Formula & System & Functional & Remark & Apparent barrier (transition state vs. separated reactants) [eV] & Transition-state energy relative to the adsorbed state [eV] & ΔE, separated reactants → adsorbed products [eV] & Overall reaction energy, separated reactants to separated products [eV] \\
\hline
non-crystalline HfO$_{2}$ with 6.7 surface OH groups per square nanometer & reaction O-[C3H9Si]* + Hf(NO3)4 → O-Hf(NO3)3* + [C3H9Si]NO3 at a full inhibitor layer of (dimethylamino)trimethylsilane (bound by SiMe3(NMe2) + H* → SiC3H9* + C2H7N; 2.5 per nm²), less one molecule per cell,, 1.19 nm² supercell & optB88-vdW//r2SCAN+rVV10 & not checked against measurements; one patch of a glass that a learned potential made & -0.26 & 1.88 & -0.81 & -0.16 \\